DFT results

| Crystal | Case | Functional | Remark | Result |
|---|---|---|---|---|
| ZrMo2(100) [Fd-3m]/YTaO4(001) [P2/c] interface | - | r2SCAN+rVV10 | this method failed a lab check: work of separation | work of separation (WoS) 2.45 J m⁻² |
| Bi(0001) on KTaO3(110) (cubic perovskite structure) | - | r2SCAN+rVV10 | - | interface spacing 2.56 angstrom |
| ScAl3N4(010) [Cm] [wurtzite (11-20)]/ZnSnF6(01-12) [R-3] interface | - | r2SCAN+rVV10 | - | work of separation (WoS) 2.13 J m⁻²; minimum interfacial distance 1.74 angstrom; dipole-induced potential shift at the interface -3.37 eV |
| YAu/AlSb(110) interface | - | DFT-r2SCAN | - | interface energy -0.14 J m⁻² |
| film of Co(0001) on SrMoO4(112) (scheelite type) | - | r2SCAN+rVV10 | this method failed a lab check: a work of adhesion's change between two substrates | interfacial cleavage energy 0.89 J m⁻²; work of adhesion Wad (at most 2γ_metal) 0.89 J m⁻²; contact angle 131 ° |
| F in an interstitial site at the interface between NiGe(212) and the Ge(001) substrate | 1.55×10¹⁴ per cm² | DFT-r2SCAN | another sort of site lies lower; the contact is strongly strained; an idealized interface; this method failed its lab check | energy of an interstitial in Ge away from the interface, relative to the main interface site 1.29 eV; energy at an interstitial site in the interface with respect to the main interfacial site 0.00 eV; ΔE (interstitial in NiGe interior minus main interface site) 2.34 eV; energy for Ni-site substitution in the NiGe interior with respect to the main interfacial site 1.98 eV |
| Sr3SnO(100) [Pm-3m] on a HfO2(001) [P42/nmc] substrate | - | r2SCAN+rVV10 with HSE06 band edges | this method failed a lab check: a barrier's change between two metals on one substrate | electron barrier height 1.47 eV; hole barrier height 4.83 eV |
| film of TiN(001) on HfO2(001) (baddeleyite structure) | - | r2SCAN+rVV10 | - | interface spacing 2.04 angstrom |